According to PBE+D3(BJ), Sn3TiS4Se4 (P3m1) (+0.75% (0001) biaxial strain) has a strain along the (0001) plane normal of -0.596 %. At the PBEsol level, ordered InP0.25As0.75 (R3m) (+3% (0001) biaxial strain) shows a strain along the (0001) plane normal of -1.771 %. At the PBEsol level, AlIn2Sb2As (P3m1) (+2.4% (0001) biaxial strain) shows a strain along the (0001) plane normal of -1.394 %. According to PBEsol, Sn3CuHf5 (P63/mcm) (+1% (0001) biaxial strain) has a strain along the (0001) plane normal of -0.522 %. According to PBEsol, VHf7 (P-6m2) (+1% (0001) biaxial strain) (remark: doubtful) has a strain along the (0001) plane normal of -0.926 %. At the PBE+D3(BJ) level, ordered Ta0.5Nb0.5S1.5Se0.5 (P3m1) (+1.6% (0001) biaxial strain) shows a strain along the (0001) plane normal of -0.740 %. At the r2SCAN level, InAgAsCl (P3m1) (-1% (0001) biaxial strain) shows a strain along the (0001) plane normal of 0.859 %. According to PBEsol, Ti2Hf2C3N (R-3m) (+1% (0001) biaxial strain) has a strain along the (0001) plane normal of -0.511 %.